DFT results

formula  space group  system  method  remark  substitution energy E_sub [eV]
CoMg6Sn2  P-62m, hexagonal  Au_Mg (13-fold site), 1/18 substitution  PET-OMat-S (machine-learned potential)  -  -0.38
Ga3InP4  Amm2, orthorhombic  Mg_In, 1/4 substitution  r²SCAN+rVV10  -  0.33
CHf2N2Ti  P-3m1, trigonal  Sn_Hf, 1/8 substitution  rSCAN  doubtful: it includes the strain energy of another functional's geometry  6.49
MnNi5P  P4/mmm, tetragonal  Cu_Ni (11-fold site), 1/20 substitution  SevenNet-l3i5 (machine-learned potential)  -  0.48
Co5Mn2Ni  I4/mmm, tetragonal  vanadium-for-Mn substitution, 1/8 substitution  MACE-MPA-0 (machine-learned potential)  -  -0.60
N5NbTa4  Cm, monoclinic  Hf_Ta (site 3 of 4), 1/12 substitution  r²SCAN+SOC  -  -0.14
InGaAl2N4  Amm2  As substituting for N (next to 2 Al and 2 Ga), 1 in 32  TM  doubtful: it includes the strain energy of another functional's geometry  2.03
Bi2KRbSn2  P3m1, trigonal  Te_Bi (site 2 of 2), 1/8 substitution  PBEsol  doubtful  -0.30
ScAgSnS4  Imma  Cl substituting for S (next to 1 Ag, 1 Sc and 2 Sn), 1 in 16  optB88-vdW  doubtful: it includes the strain energy of another functional's geometry  -0.87
ilmenite-type calcium stannate  -  Ba_Ca, 1/6 substitution  SCAN  doubtful: it includes the strain energy of another functional's geometry  0.94
CuSc2Se  P2_1/m, monoclinic  N_Se, 1/8 substitution  LDA  doubtful: it includes the strain energy of another functional's geometry  -0.48
CN2Nb2V  Pm, monoclinic  B_C (site 1 of 2), 1/4 substitution  HSE06  -  1.49